Computed values

the reactant complex of the gas-phase abstraction Rh(EtCp)(CO)2 + OH → Rh(cyclo[C(CH2CH2)CHCHCHCH])(CO)2 + H2O (spin doublet) was studied in r2SCAN-D4//ωB97X-D3(BJ) (remark: not checked against measurements), where its enthalpy at 298 K with respect to the infinitely separated reactants equals -80.3 kJ/mol.